DFT results

- Cs2Mo9Te10 (R-3, no. 148): r2SCAN meta-GGA modulus of elasticity in shear 10 GPa, Young's modulus E 27 GPa
- AgBi4Te6I (P3m1, no. 156), spin-restricted: r²SCAN+D4 modulus of elasticity in shear 11.2 GPa, Young's modulus E 29.3 GPa
- Sr2Pt2Ga (C2/c, no. 15): r2SCAN meta-GGA modulus of elasticity in shear 33 GPa, Young's modulus E 87 GPa
- TbZrSb (I4/mmm, no. 139): GGA-PBEsol modulus of elasticity in shear 44 GPa, Young's modulus E 113 GPa
- Lu3Th (P6_3/mmc, no. 194): r2SCAN meta-GGA modulus of elasticity in shear 30 GPa, Young's modulus E 74 GPa
- CaY5 (Cm, no. 8): DFT-LDA modulus of elasticity in shear 22 GPa, Young's modulus E 55 GPa
- ThSnPo (P4/nmm, no. 129): r2SCAN meta-GGA modulus of elasticity in shear 39 GPa, Young's modulus E 98 GPa
- Ti3C2As (P63/mmc): r2SCAN meta-GGA modulus of elasticity in shear 99 GPa, Young's modulus E 256 GPa
- Cu2TiS4 (Imma, no. 74): r2SCAN meta-GGA modulus of elasticity in shear 32 GPa, Young's modulus E 85 GPa
- Zr15OsO32 (P1, no. 1): r2SCAN meta-GGA modulus of elasticity in shear 90 GPa, Young's modulus E 236 GPa
- spinel tritin tetranitride (Fd-3m, no. 227): r²SCAN+rVV10 modulus of elasticity in shear 108 GPa, Young's modulus E 272 GPa; vs measured: shear modulus = 64 GPa (γ, spinel, nanoindentation)
- Y4C7 (P2_1/c, no. 14): r2SCAN meta-GGA modulus of elasticity in shear 68 GPa, Young's modulus E 172 GPa
- Rh2CdSi (P4/mmm, no. 123): r2SCAN meta-GGA modulus of elasticity in shear 76 GPa, Young's modulus E 200 GPa
- wurtzite-derived Mg2SbN3: r²SCAN+rVV10 modulus of elasticity in shear 64 GPa, Young's modulus E 164 GPa
- TiO (P-62m): r2SCAN meta-GGA modulus of elasticity in shear 145 GPa, Young's modulus E 360 GPa
- Sc12Cu5Sn (Immm): r2SCAN meta-GGA modulus of elasticity in shear 39 GPa, Young's modulus E 99 GPa
- Nb4N5 (I4/m, no. 87): r²SCAN+rVV10 modulus of elasticity in shear 175 GPa, Young's modulus E 438 GPa
- AlVO3 (R3c, no. 161): r²SCAN+U modulus of elasticity in shear 102 GPa, Young's modulus E 267 GPa
- SmIr3P (I4mm): r2SCAN meta-GGA modulus of elasticity in shear 83 GPa, Young's modulus E 222 GPa
- AuAsSe (Pnma, no. 62): r2SCAN meta-GGA modulus of elasticity in shear 11 GPa, Young's modulus E 32 GPa
- Ca2PbSi3O9 (P-1, no. 2): r2SCAN meta-GGA modulus of elasticity in shear 40 GPa, Young's modulus E 102 GPa
- Fe13Ni3 (Amm2): r2SCAN meta-GGA modulus of elasticity in shear 70 GPa, Young's modulus E 186 GPa
- BaCaAg3 (Cmcm, no. 63): GGA-PBEsol modulus of elasticity in shear 16 GPa, Young's modulus E 43 GPa
- SiSe (silicon monoselenide) (Cmc2_1, no. 36): r²SCAN+D4 modulus of elasticity in shear 20 GPa, Young's modulus E 48 GPa
- Tb4CuS3 (R-3m): r2SCAN meta-GGA modulus of elasticity in shear 49 GPa, Young's modulus E 124 GPa
- LiSi3P3 (Pbam, no. 55): r2SCAN meta-GGA modulus of elasticity in shear 23 GPa, Young's modulus E 55 GPa
- Mg3ZnS4 (P-43m, no. 215): r2SCAN meta-GGA modulus of elasticity in shear 24 GPa, Young's modulus E 63 GPa
- Fe2Rh (Cmcm, no. 63): r2SCAN meta-GGA modulus of elasticity in shear 95 GPa, Young's modulus E 247 GPa
- K3Ni2O4 (Cmcm, no. 63): r²SCAN+U modulus of elasticity in shear 21 GPa, Young's modulus E 54 GPa
- ZrGa3 (I4/mmm): r2SCAN meta-GGA modulus of elasticity in shear 81 GPa, Young's modulus E 195 GPa
- NiSO4 (nickelous sulfate) (Cmcm, no. 63): r²SCAN+U modulus of elasticity in shear 59 GPa, Young's modulus E 146 GPa
- InNbO3 (R-3, no. 148): r²SCAN+rVV10 modulus of elasticity in shear 22 GPa, Young's modulus E 55 GPa